According to r2SCAN+rVV10, orthorhombic GeS in #62 has a modulus of rigidity (Hill average) of 22.94 GPa, a VRH Young's modulus of 54.81 GPa and a ν (Hill average) of 0.194.